[r²SCAN+D3(BJ)] ThOI2 in R3m: formation energy = -2.69 eV atom⁻¹ [measured: ThOI2 (phase not stated): formation enthalpy = -996.6 kJ/mol (298 K)]
[DFT-r2SCAN] Sc4ZrRu5 in P4/mmm, (101) surface, 12.5 Å film: WF = 3.49 eV
[DFT-PBEsol] Cu2Ag2TeO6, slab model of the (010) surface, thickness: approx. 9 Å, indexing: ordered cell, substitution: Co for outermost Cu: highest spin moment of any atom = 2.361 μ_B
[vdW-DF3-opt2] Sc4GeO8 in C2/m, (100) surface, 10.1 Å film: EA = 4.43 eV
[SevenNet-0 (machine-learned potential)] BiAgCuO3 in Pc, monoclinic: bulk modulus B0 = 76 GPa
[HSE12s+SOC] Sc2Pt2Ga, (100) film, about 8 Å thick (on the ordered crystal's own axes): DOS near EF (about ±0.2 eV) = 0.503 states/eV per atom
[rVV10] MnTe2 in P-3m1: cell parameter a = 3.933 Å, cell parameter along the c axis = 6.029 Å, theoretical density = 6.375 g/cm³, average nearest-neighbor distance = 2.732 Å, average interlayer spacing = 6.029 Å [measured: MnTe2 (Pa-3): density = 6.15 g/cm³ (from lattice constant)]
[r²SCAN0] RuCs2F2I2Br2 in Fmmm, orthorhombic (remark: doubtful: it includes the strain energy of another functional's geometry): E_mix (ref. Cs2RuF2Br4 and Cs2RuF2I4, both I4/mmm) = 1.636 meV atom⁻¹